DFT results

[r2SCAN+rVV10] ordered Ba0.75Sr0.25S (#123), (111) facet, a half-occupied layer of BaS termination above BaS and SrS: calculated Eg(surface) = 2.17 eV
[r2SCAN with HSE06 band edges] ordered PbZr0.8Ti0.2O3 (#8), N_O, at (0.4, 0, 0.42) on Wyckoff site 2a, growth optimized to form this defect: formation energy in the +3 charge state with the Fermi level at the valence band maximum = -0.01 eV, formation energy in the +2 charge state with the Fermi level at the valence band maximum = 1.17 eV, formation energy in the 0 charge state with the Fermi level at the valence band maximum = 3.59 eV, formation energy in the -1 charge state with the Fermi level at the valence band maximum = 4.84 eV
[r2SCAN with HSE06 band edges] Cu2CaS2 (#164), Cl_S, in the growth regime where the defect forms most readily (remark: further charges may be stable): formation energy in the +1 charge state with the Fermi level at the valence band maximum = 0.41 eV, formation energy in the -1 charge state with the Fermi level at the valence band maximum = 5.17 eV
[r²SCAN] Pt3Co8 (#12), (113) facet, Pt3Co8 termination above Pt3Co8: Pt magnetic moment (topmost sites, within atomic spheres) = 0.37 Bohr magnetons, Co magnetic moment (topmost sites, within atomic spheres) = 2.10 Bohr magnetons
[r2SCAN with HSE06 band edges] SrCuSF (P4/nmm), Cu vacancy, in the growth that favours it most: formation energy in the 0 charge state with the Fermi level at the valence band maximum = 0.63 eV, formation energy in the -1 charge state with the Fermi level at the valence band maximum = 0.77 eV
[DD-RSH-CAM] Sr2ZnP2 (Cmc21), La on Sr's site, site 4a at 0 0.03 0: (1+/0) charge transition level above the VBM = 1.65 eV, (1+/0) charge transition level below the CBM = 0.02 eV
[r²SCAN] AlNbRu2 (#225), (111) facet, a half-occupied layer of Nb termination above Ru: tensile surface stress τ averaged over in-plane directions = 2.2 N/m
[r²SCAN] Ti3GeC (#63), (010) facet, a half-occupied layer of Ge termination above 2 Ti: tensile surface stress τ averaged over in-plane directions = 1.0 N/m
[r²SCAN] rock-salt magnesium oxide, diffusion of interstitial Zn, +2 charge state: Em (3D) = 0.83 eV
[r²SCAN] V4Ba3O13 (#15), (100) facet, Ba termination above 2 O, from the bulk band edges: ionization potential (IP) = 5.9 eV
[r2SCAN with HSE06 band edges] aluminum tantalate (#60), Si_Al (remark: further charges may be stable): E_ZPL (hole capture, initial charge 0) = 4.47 eV, lattice relaxation energy for hole capture by the 0 charge state = 0.78 eV, average phonon energy ⟨ħω⟩ for hole trapping at a defect of charge 0 = 93 meV, lower bound to the Huang-Rhys S factor for hole capture at a centre in charge state 0 = 8.4, classical energy barrier for hole capture by multiphonon emission at charge 0 = 4.38 eV, emission maximum assuming radiative hole capture by a center of charge 0 = 3.69 eV
[r2SCAN with HSE06 band edges] Al6NaRb2F21 (#5), Al_Na, in the growth regime where the defect forms most readily (remark: further charges may be stable; By its imaginary polar vibration the perfect crystal would distort at 0 K, and these numbers are for the undistorted form): formation energy in the +2 charge state with the Fermi level at the valence band maximum = -12.14 eV, formation energy in the +1 charge state with the Fermi level at the valence band maximum = -4.18 eV, formation energy in the 0 charge state with the Fermi level at the valence band maximum = 3.04 eV